Within HSE06 ΔSCF on r²SCAN geometries, Be on the Hf site in monoclinic HfO2 in P2_1/c (charge -2, atom: O with 3 Hf at 2.07 to 2.13 Å, 2.3 Å from the defect) (remark: such values missed their lab check) is found to have an O 1s binding energy shift with respect to the corresponding site in the pristine bulk of -1.20 eV and an O 1s core-level shift with respect to the site-averaged pristine bulk value of -0.94 eV.
Within LAK ΔSCF on r²SCAN geometries, an O atom (neighbours Ga at 1.86 Å (which has 4 O), Ga at 1.87 Å (4 O), Zn at 1.97 Å (4 O); 2.23 Å from the defect) at an O vacancy (charge +2; the missing O was bonded to 2 Ga and 1 Zn; nearest metals Ga at 2.0 Å, Zn at 2.4 Å, Ga at 2.9 Å, Ga at 3.0 Å and Ga at 3.1 Å) in a-Ga-Zn-O (cation ratio Ga:Zn = 5:1) (remark: not checked against measurements; a learned potential made the glass; includes a lasting rearrangement of the glass; without the cell's charged background, about 0.2 eV higher per unit of positive charge) is found to have a XPS chemical shift ΔE_b of the O 1s level relative to its mean in the defect-free film of 0.51 eV.
Within r²SCAN ΔSCF, interstitial O next to interstitial O in α-quartz SiO2 in P3221 (charge -2, atom: O with 1 O at 1.48 Å and 1 Si at 1.76 Å, part of the defect) (remark: such values missed their lab check) is found to have a binding-energy shift of the O 1s photoemission peak from its position in the defect-free material of -3.10 eV, an initial-state component of the oxygen 1s XPS chemical shift, referenced to the defect-free host of -2.46 eV and a final-state term of the O 1s CLS (referenced to the defect-free bulk) of -0.64 eV.
An added O atom (bonded to 1 Hf at 2.00 Å and 2 W at 2.03 to 2.09 Å; 1.5 Å into the monoclinic HfO2(010) from the electrode's outer plane) at interstitial O (1.5 Å into the monoclinic HfO2(010) from the electrode's outer plane) in a stack of monoclinic HfO2(010) between W(110) electrodes with 5.6 more O per nm² was studied in PBEsol ΔSCF on r²SCAN geometries (remark: atoms' shifts narrowly missed their lab check; one small model of the interface; the shift's zero is unsure by a few tenths of an eV), where its O 1s CLS vs. the average BE 3–5.5 Å from the metal in defect-free m-HfO2(010) equals -0.58 eV, its initial-state term of ΔE_B(O 1s) relative to the mean E_B at 3–5.5 Å from the metal in defect-free monoclinic HfO2(010) equals 0.17 eV and its screening part of the O 1s XPS chemical shift, measured from the mean line position 3–5.5 Å away from the metal in (010)-oriented monoclinic HfO2 with the defect absent equals -0.75 eV.
An O atom (bonded to 2 Si at 1.63 to 1.64 Å with an angle of 144°; 3.3 Å from the defect's centre; 0.9 Å into the amorphous SiO2 from the interface) at a Si dangling bond (backed by three Si, a centre of the Pb family) (charge +1; 1.0 Å into the Si from the interface) in a stack of SiO2-on-silicon system with (110) substrate orientation was studied in HSE06 ΔSCF (remark: atoms' shifts narrowly missed their lab check; one small model of the interface), where its O 1s chemical shift relative to the same atom in the absence of the defect equals 0.48 eV.
An O atom (in OS; bonded to S, and to Si of the surface) of reacted SOCl2 (split into OS (on Si) and 2 × Cl (on Si)) on bare Si(100), with buckled dimers (p(2×2)) (coverage 0.85 per nm²) was studied in PBEsol ΔSCF on r²SCAN+rVV10 geometries (remark: not checked against measurements; other products may be lower), where its O 1s CLS vs. S-bonded O in gas-phase SOCl2 equals -2.87 eV.
An O atom (neighbours Zn at 1.82 Å (which has 3 O), Ga at 1.88 Å (4 O), Zn at 1.90 Å (4 O); 2.99 Å from the defect) at an O vacancy (charge 0; the missing O was bonded to 2 Ga and 1 Zn; nearest metals Ga at 1.6 Å, Ga at 1.7 Å, Zn at 2.6 Å, Ga at 3.3 Å and Zn at 3.5 Å) in amorphous InGaZnO4 with a low mass density of 5.24 g cm⁻³ was studied in r²SCAN ΔSCF (remark: not checked against measurements; a learned potential made the glass), where its XPS chemical shift ΔE_b of the O 1s level relative to its mean in the defect-free film equals 0.51 eV.
Within r²SCAN ΔSCF on HSE06 geometries, an O atom (bonded to 2 Si at 1.63 to 1.66 Å with an angle of 130°; 3.4 Å from the defect's centre; 0.8 Å into the amorphous SiO2 from the interface) at a Si dangling bond (backed by two Si and one Ge) (charge 0; spin moment 1 μB; 0.8 Å into the Si0.5Ge0.5 from the interface) in a stack of film of SiO2 on (001) Si0.5Ge0.5 fully strained to Si (remark: atoms' shifts narrowly missed their lab check; one small model of the interface; the alloy is an ordered stand-in; the mean of any spin-split line) is found to have an O 1s chemical shift relative to the same atom in the absence of the defect of -0.02 eV.
Within r²SCAN ΔSCF, an O atom (neighbours Ga at 1.82 Å (which has 4 O), Zn at 1.89 Å (4 O), Zn at 2.03 Å (4 O)) in amorphous mixed oxide of indium, gallium and zinc in the atomic proportions 1:1:2 (defect-free, quenched sample 3) (remark: not checked against measurements; a learned potential made the glass) is found to have a XPS chemical shift ΔE_b of the O 1s level relative to its mean in the defect-free film of -0.56 eV.
Within HSE06 ΔSCF on r²SCAN geometries, the complex formed by H at an interstitial site and H at an interstitial site in m-ZrO2 (charge 0, atom: O with 3 Zr at 2.04 to 2.19 Å, 1.9 Å from the defect) (remark: such values missed their lab check) is found to have an O 1s binding energy shift with respect to the corresponding site in the pristine bulk of -0.13 eV and an O 1s core-level shift with respect to the site-averaged pristine bulk value of -0.38 eV.
An O atom (in ClMoO2; bonded to Mo) of the adsorbed product of the step MoO2Cl2 → MoO2Cl* + Cl* on clean anatase TiO2(101) (coverage 0.86 per nm²) was studied in HSE06 ΔSCF on r²SCAN+rVV10 geometries (remark: not checked against measurements; the product may have lower forms), where its O 1s CLS vs. Mo-bonded O in gas-phase MoO2Cl2 equals -1.47 eV.
An O atom (bonded to H and O, and to Ti of the surface) of intact adsorbed H2O2 on bare TiN(100) (coverage 0.86 per nm²) was studied in RPBE ΔSCF on r²SCAN+rVV10 geometries (remark: not checked against measurements; at best metastable, as a reacted form is lower), where its O 1s core-level shift relative to O bonded to H and O in gas-phase H2O2 (adsorbate-free surface's work function added) equals -4.82 eV.
Within PBEsol ΔSCF on r²SCAN geometries, Sb on the Hf site in zircon-type HfSiO4 (charge +1, atom: O with 1 Si at 1.66 Å, 1 Sb at 2.05 Å and 1 Hf at 2.31 Å, 2.0 Å from the defect) (remark: such values missed their lab check) is found to have a binding-energy shift of the O 1s photoemission peak from its position in the defect-free material of 0.77 eV.
An O atom (bonded to C, and to 2 Rh of the surface) of intact adsorbed HCHO on clean Rh(111) (coverage 1.01 per nm²) was studied in RPBE ΔSCF on r²SCAN+rVV10 geometries (remark: not checked against measurements), where its chemical shift of the oxygen 1s binding energy relative to oxygen bonded to carbon in HCHO vapour, corrected by adding the work function of the adsorbate-free surface equals -3.93 eV.
The O atom (of those within 4 Å) whose 1s level changes most at interstitial H (charge -1) in amorphous mixed oxide of indium, gallium and zinc in the atomic proportions 5:1:3 was studied in r²SCAN ΔSCF (remark: not checked against measurements; a learned potential made the glass; without the cell's charged background, about 0.2 eV higher per unit of positive charge; some sites include a lasting rearrangement of the glass; most sites probably have a lower form), where its O 1s ⟨ΔE_b⟩ over 16 sites (zero at the mean O binding energy of the film without defects) equals -0.45 eV, its shift in O 1s core-electron binding energy (ΔCEBE) from the O average of the film without defects, minimum of 16 sites equals -0.94 eV, its ΔBE(O 1s) relative to the O mean in the defect-free film (max of 16 sites) equals 0.43 eV, its O 1s core-level binding energy shift relative to the O average in the defect-free film, averaged over the 3 sites bonded to 2 In and 2 Zn equals -0.50 eV and its average O 1s binding energy shift of the 3 O atoms coordinated by 4 In, with respect to the O average in the defect-free film equals -0.31 eV.
Within r²SCAN ΔSCF, a random atom in amorphous In-Zn oxide (In:Zn = 1:2) (defect-free) (remark: not checked against measurements; a learned potential made the glass) is found to have a ΔBE(O 1s) relative to the O mean in the defect-free film (max of 16 sites) of 0.49 eV, a dispersion (1 s.d.) of oxygen 1s core-level shifts among 16 sites of 0.28 eV, an O 1s core-level binding energy shift relative to the O average in the defect-free film, averaged over the 3 sites bonded to 2 In and 2 Zn of -0.01 eV, an O 1s core-level binding energy shift relative to the O average in the defect-free film, averaged over the 3 sites bonded to 3 In and 1 Zn of 0.08 eV, an O 1s core-level binding energy shift relative to the O average in the defect-free film, averaged over the 4 sites bonded to 1 In and 3 Zn of 0.06 eV and a Zn 2p ⟨ΔE_b⟩ over 4 sites (zero at the mean Zn binding energy of the film without defects) of 0.24 eV.
An O atom (bonded to 2 Hf at 1.96 to 1.99 Å and 1 Ti at 2.06 Å; 2.0 Å into the monoclinic HfO2(010) from the electrode's outer plane) in a stack of TiN(001)–monoclinic HfO2(010)–TiN(001) sandwich structure was studied in LAK ΔSCF on r²SCAN geometries (remark: atoms' shifts narrowly missed their lab check; one small model of the interface; the stack has a lower, rebuilt form; the shift's zero is unsure by a few tenths of an eV), where its oxygen 1s binding energy minus its average over the monoclinic HfO2(010) region 3 to 5.5 Å away from the metal equals -0.32 eV.
Cu on Hf's site in HfZrO4 in Pc (polar orthorhombic phase, Hf and Zr in alternate (001) planes, charge -3, atom: O with 1 Hf at 1.98 Å, 1 Zr at 2.05 Å and 1 Cu at 2.11 Å, 2.1 Å from the defect) was studied in r²SCAN ΔSCF (remark: such values missed their lab check), where its O 1s binding energy shift with respect to the corresponding site in the pristine bulk equals -0.76 eV, its O 1s core-level shift with respect to the site-averaged pristine bulk value equals -0.98 eV, its initial-state term of ΔE_B(O 1s) (defective minus perfect crystal, same site) equals -0.60 eV and its screening contribution to the O 1s binding-energy shift with respect to the corresponding site in the pristine crystal equals -0.16 eV.
Within HSE06 ΔSCF on r²SCAN geometries, an O atom (of a hydroxyl; neighbours Zn at 1.92 Å (which has 3 O), Zn at 2.04 Å (5 O); H at 0.990 Å; 0.99 Å from the defect) at an O vacancy holding two H (charge +2; as one H on metal and a hydroxyl; the missing O was bonded to 1 In, 1 Ga and 2 Zn; nearest metals Ga at 1.9 Å, Zn at 2.0 Å, Zn at 2.2 Å, In at 3.1 Å and Ga at 3.5 Å) in amorphous In-Ga-Zn oxide (In:Ga:Zn = 1:3:6) (remark: a learned potential made the glass; without the cell's charged background, about 0.2 eV higher per unit of positive charge) is found to have a XPS chemical shift ΔE_b of the O 1s level relative to its mean in the defect-free film of 1.00 eV.
An O atom (bonded to 1 Si at 1.64 Å and 2 Ru at 2.17 to 2.24 Å; 1.7 Å into the amorphous SiO2 from the electrode's outer plane) in a stack of amorphous SiO2 layer between (0001)-oriented ruthenium electrodes with an additional 1.1 oxygen atoms per square nanometre was studied in LAK ΔSCF on r²SCAN geometries (remark: atoms' shifts narrowly missed their lab check; one small model of the interface; the shift's zero is unsure by a few tenths of an eV), where its oxygen 1s binding energy minus its average over the amorphous SiO2 region 3 to 5.5 Å away from the metal equals -1.92 eV.
The O atom (of those within 4 Å) whose 1s level changes most at an O vacancy holding one H (charge -1; with two electrons trapped on metals) in a-In-Ga-O (cation ratio In:Ga = 1:1) was studied in HSE06 ΔSCF on r²SCAN geometries (remark: not checked against measurements; a learned potential made the glass; without the cell's charged background, about 0.2 eV higher per unit of positive charge; some sites may ionize in a larger cell; most sites are probably less stable than at charge +1), where its O 1s ⟨ΔE_b⟩ over 10 sites (zero at the mean O binding energy of the film without defects) equals -0.53 eV, its shift in O 1s core-electron binding energy (ΔCEBE) from the O average of the film without defects, minimum of 10 sites equals -0.97 eV and its ΔBE(O 1s) relative to the O mean in the defect-free film (max of 10 sites) equals 0.01 eV.
Within HSE06 ΔSCF on r²SCAN geometries, an O atom (neighbours Ga at 1.86 Å (which has 4 O), In at 2.16 Å (5 O), In at 2.26 Å (6 O); 2.71 Å from the defect) at an O vacancy holding one H (charge -1; as H on metal; the missing O was bonded to 2 In and 2 Ga; nearest metals Ga at 2.0 Å, In at 2.2 Å, In at 2.4 Å, Ga at 2.5 Å and Ga at 3.3 Å) in a-In-Ga-O (cation ratio In:Ga = 3:1) (remark: not checked against measurements; a learned potential made the glass; it may ionize in a larger cell; metals trap two of the electrons, and in HSE06 such forms are almost never as stable as charge +1; includes a lasting rearrangement of the glass; without the cell's charged background, about 0.2 eV higher per unit of positive charge) is found to have a XPS chemical shift ΔE_b of the O 1s level relative to its mean in the defect-free film of 0.47 eV.
An O atom (bonded to 3 Al at 1.72 to 1.86 Å; 5.9 Å into the amorphous Al2O3 from the interface) in a stack of As-terminated GaAs(001) capped with Al2O3 was studied in HSE06 ΔSCF (remark: atoms' shifts narrowly missed their lab check; one small model of the interface), where its ΔE_B(O 1s) referenced to the average line position inside the a-Al2O3 layer equals -0.02 eV.
Within PBEsol ΔSCF on r²SCAN geometries, Ag on the Al site in alpha-Al2O3 (charge -2, atom: O with 3 Al at 1.77 to 1.86 Å and 1 Ag at 2.08 Å, 2.1 Å from the defect) (remark: such values missed their lab check) is found to have a binding-energy shift of the O 1s photoemission peak from its position in the defect-free material of -1.49 eV.